ωB97M-V/C-PCM//B3LYP-D4 predicts that the aqueous cleavage of the Ge-Ge bond of GeH2(OH)-GeH3 (a cluster model of germanium) by NH2O⁻ (3 further explicit waters, etchant at 1 mol/L, associative path) (remark: this method missed its lab check; ωB97M-V's barriers for Ge and SiGe are far above those from measured etch rates) has a Gibbs energy of activation at 25 °C taken as the largest increase from the reactants or any preceding minimum of 63.8 kJ/mol and a common logarithm of the transition-state theory (TST) rate per bond per second in 1 molar etchant at 25 °C of 1.6.
PBE0-D3(BJ)/SMD//B3LYP-D4 gives the reaction of water with Ge(OH)3-OSiH3 (SiGe oxide cluster model) that breaks the Ge–O bond in aqueous solution (associative mechanism, in pure water, 6 extra water molecules treated explicitly) (remark: this method missed its lab check) a Gibbs energy of activation at 25 °C taken as the largest increase from the reactants or any preceding minimum of 41.6 kJ/mol and a log₁₀(k_TST/s⁻¹) per bond (pure H₂O, 25 °C) of 5.5.
ωB97M-V/C-PCM//B3LYP-D4 predicts that Si-Ge bond oxidation of the SiGe model cluster SiH2(OH)-GeH3 by aqueous peroxyacetic acid/HF (3 further explicit H2O molecules, [etchant] 1 M, preassociated, alternative path, multistep oxidation pathway) (remark: this method missed its lab check; ωB97M-V's barriers for Ge and SiGe are far above those from measured etch rates) has a Gibbs energy of activation at 25 °C taken as the largest increase from the reactants or any preceding minimum of 97.6 kJ/mol.
ωB97M-V/SMD//B3LYP-D4 gives the aqueous cleavage of the Ge-O bond of GeF3-OSi(OH)3 (a cluster model of a silicate of Ge) by HF2⁻ (3 further explicit waters, etchant at 1 mol/L, an alternative to the lowest path found, associative path) (remark: this method missed its lab check; rough, as a constrained structure stands in for a saddle) a Gibbs energy of activation at 25 °C taken as the largest increase from the reactants or any preceding minimum of 40.5 kJ/mol.
PBE0-D3(BJ)/SMD//B3LYP-D4 gives the reaction in water in which H2O2, acting with the F⁻ anion, oxidizes the Ge–Si bond of GeH(OH)2-SiH3 (a molecular model of SiGe) (nonconcerted oxidation, 3 additional explicit H₂O, 1 M preformed etchant complex) (remark: this method missed its lab check; ωB97M-V's barriers for Ge and SiGe are far above those from measured etch rates) a Gibbs energy of activation at 25 °C taken as the largest increase from the reactants or any preceding minimum of 61.5 kJ/mol and a log10 of the per-bond transition state theory rate in s⁻¹ at 25 °C with 1 M preformed etchant complex of 2.0.
LC-ωPBE-D3(BJ)/SMD//B3LYP-D4 predicts that the Si(NH2)F2-NHSiH3 + 2 HF reaction in water (Si–N cleavage, silicon nitride cluster model) (associative mechanism, not the lowest pathway located, 3 additional explicit waters, preformed etchant complex at 1 mol/L) (remark: this method missed its lab check; rough, as a constrained structure stands in for a saddle; ωB97M-V's Si-N barriers are far below those from measured etch rates) has a Gibbs energy of activation at 25 °C taken as the largest increase from the reactants or any preceding minimum of 58.3 kJ/mol.
r2SCAN-D4/SMD//B3LYP-D4 predicts that the aqueous cleavage of the Ge-Si bond of Ge(OH)2-Si on an edge of a ten-atom cage cut from silicon and capped with H, as on a (100) face, with Si elsewhere (a cluster model of SiGe) by OH⁻ (3 additional explicit water molecules, 1 M etchant, associative mechanism) (remark: this method missed its lab check; ωB97M-V's barriers for Ge and SiGe are far above those from measured etch rates) has a Gibbs energy of activation at 25 °C taken as the largest increase from the reactants or any preceding minimum of 57.6 kJ/mol and a common logarithm of the transition-state theory (TST) rate per bond per second in 1 molar etchant at 25 °C of 2.7.
ωB97M-V/C-PCM//B3LYP-D4 predicts that the Ge-Ge bond scission of the Ge model cluster GeH2(OH)-GeH3 by F⁻ in the presence of NH4⁺ in water (microsolvated by 3 additional waters, 1 M etchant with its components preassociated, direct no-adduct channel other than the lowest identified) (remark: this method missed its lab check; ωB97M-V's barriers for Ge and SiGe are far above those from measured etch rates) has a Gibbs energy of activation at 25 °C taken as the largest increase from the reactants or any preceding minimum of 121.4 kJ/mol.